Computed values

Within DFT (PBEsol), the neutral silicon self-interstitial (Si<sub>i</sub>) in O<sub>8</sub>SiTi<sub>3</sub> (Pm) (24-atom simulation cell, with respect to the elemental phases) is found to have an E<sub>form</sub> of 2.46 eV.